formula & space group & system & functional & remark & formation enthalpy [eV] \\
\hline
WMo$_2$SnS$_8$ & #187 & neutral S vacancy (site 3 of 4), 48-atom cell, chemical potentials of the pure elements & SevenNet-0+D3(BJ) (machine-learned potential) & - & 3.25 \\
In$_7$N$_2$PAs$_4$ & #44 & neutral In vacancy (site 5 of 7), 28-atom cell, chemical potentials of the pure elements & DFT-LDA & doubtful: it includes the strain energy of another functional's geometry & 3.63 \\
NbMoCoAl$_9$ & #149 & neutral Al vacancy (site 3 of 4), 36-atom cell, chemical potentials of the pure elements & DFT-LDA & doubtful: it includes the strain energy of another functional's geometry & 1.72 \\
ZrTa$_2$Ir$_9$ & #123 & neutral Ir vacancy (site 4 of 4), 24-atom cell, chemical potentials of the pure elements & DFT (PBEsol) & - & 3.18 \\
ordered Hf$_{0.25}$Zr$_{0.75}$Sb$_{0.5}$P$_{0.5}$ & #156 & neutral Zr vacancy (site 1 of 3), 32-atom cell, chemical potentials of the pure elements & HSE06 hybrid DFT & doubtful: it includes the strain energy of another functional's geometry & 4.12 \\
Na$_3$AlAs$_2$ & #72 & neutral As vacancy, 48-atom cell, chemical potentials of the pure elements & r2SCAN meta-GGA & - & 3.18 \\
Pb$_6$CdTe$_7$ & #139 & neutral Te vacancy (site 2 of 4), 28-atom cell, chemical potentials of the pure elements & PET-OMat-S (machine-learned potential) & - & 1.58 \\
PrRu2Ge2 & I4/mmm & neutral v_Pr, 25-atom cell, chemical potentials of the pure elements & MACE-MPA-0 (machine-learned potential) & - & 4.35 \\
Hg$_5$O$_4$Br$_2$ & #72 & neutral O vacancy, 44-atom cell, chemical potentials of the pure elements & HSE06 hybrid DFT & doubtful: it includes the strain energy of another functional's geometry & 0.96 \\
ScAgV2O7 & C2 & neutral O vacancy (site 3 of 4), 33-atom cell, from the pure elements & DFT (PBEsol) & - & 4.37 \\
MgAuCu2 & P4/mmm & neutral v_Au, 32-atom cell, chemical potentials of the pure elements & DFT (PBEsol) & - & 1.63 \\
Ti$_4$NiAgAl$_6$ & #44 & neutral Al vacancy (site 2 of 6), 24-atom cell, chemical potentials of the pure elements & optB86b-vdW & doubtful: it includes the strain energy of another functional's geometry & 2.16 \\
PtGaAl$_4$ & #70 & neutral interstitial Pt, 24-atom cell, chemical potentials of the pure elements & DFT (PBEsol) & - & -0.72 \\
CsAg$_3$Se$_2$ & #12 & neutral Ag vacancy (next to 7 Ag and 3 Se), 36-atom cell, chemical potentials of the pure elements & DFT (PBEsol) & - & 0.60 \\
ordered In$_{0.5}$Al$_{0.5}$P$_{0.625}$Sb$_{0.375}$ & #6 & neutral P-on-Sb antisite defect (next to 1 Al and 3 In), 64-atom cell, chemical potentials of the pure elements & DFT (PBEsol) & - & -0.62 \\
ordered SrCu$_2$As$_{0.5}$Sb$_{1.5}$ & #115 & neutral Cu vacancy (site 2 of 3), 30-atom cell, chemical potentials of the pure elements & r2SCAN meta-GGA & - & 0.28 \\
Mg2RhAl3 & P63/mmc & neutral Al-on-Rh antisite, 36-atom cell, from the pure elements & DFT-LDA & doubtful: it includes the strain energy of another functional's geometry & 2.09 \\
TiPtSi & P63mc & neutral Pt-on-Si antisite, 36-atom cell, from the pure elements & MACE-MPA-0 (machine-learned potential) & - & 0.66 \\
MgLaZnIn$_2$ & #119 & neutral Mg vacancy, 25-atom cell, chemical potentials of the pure elements & DFT (PBEsol) & - & 0.35 \\
Sr2YS3 & P-3m1 & neutral S vacancy (next to 6 Sr), 24-atom cell, from the pure elements & HSE06 hybrid DFT & doubtful: it includes the strain energy of another functional's geometry & 4.94 \\
post-perovskite MnGeO$_3$ & - & neutral Ge-on-Mn antisite defect, 30-atom cell, chemical potentials of the pure elements & DFT (PBEsol) & not the ground state & 0.80 \\
ordered HfSnS$_{3.5}$Se$_{0.5}$ & #156 & neutral Sn vacancy (next to 3 S and 3 Se), 36-atom cell, chemical potentials of the pure elements & rev-vdW-DF2 & - & 2.53 \\
In$_6$NAs$_5$ & #156 & neutral As-on-In antisite defect (site 6 of 6), 36-atom cell, chemical potentials of the pure elements & SOGGA & - & 1.34 \\
Zr$_2$C & #164 & neutral Zr vacancy, 27-atom supercell, C-rich conditions & r2SCAN meta-GGA & - & 3.57 \\
MgMnVP$_2$O$_8$F$_2$ & #2 & neutral P vacancy, 30-atom cell, chemical potentials of the pure elements & HSE06 hybrid DFT & doubtful: it includes the strain energy of another functional's geometry & 10.71 \\
ordered GaTe$_{0.375}$Se$_{0.125}$S$_{0.5}$ & #1 & neutral interstitial Te, 32-atom cell, chemical potentials of the pure elements & HSE06+D3(BJ) & doubtful: it includes the strain energy of another functional's geometry & 1.73 \\
As & #164 & neutral interstitial N, 36-atom cell, chemical potentials of the pure elements & PET-OMat-S+D3(BJ) (machine-learned potential) & doubtful: it relaxed to a cell whose proportions differ from the given one's by over 8% & 1.95 \\
Pd$_{15}$AuSn$_4$ & #123 & neutral Pd-on-Sn antisite defect (site 2 of 2), 40-atom cell, chemical potentials of the pure elements & DFT (PBEsol) & - & 2.23 \\
Zn7Al & Fm-3m & neutral Al-on-Zn antisite (next to 2 Al and 10 Zn), 32-atom cell, Al-rich & DFT (PBEsol) & - & 0.04 \\
Mg$_2$YAg & #63 & neutral Y-on-Mg antisite defect, 32-atom cell, chemical potentials of the pure elements & SevenNet-l3i5 (machine-learned potential) & doubtful: it relaxed to a cell whose proportions differ from the given one's by over 8% & 0.41 \\
Sc6GeAs2Te3 & P-1 & neutral Ge-on-Sc antisite (next to 2 As, 1 Ge and 3 Te), 36-atom cell, from the pure elements & r2SCAN meta-GGA & - & 3.06 \\
VPd$_2$NiGe$_2$ & #115 & neutral vanadium vacancy, 24-atom cell, chemical potentials of the pure elements & PET-OMat-S (machine-learned potential) & - & 0.03 \\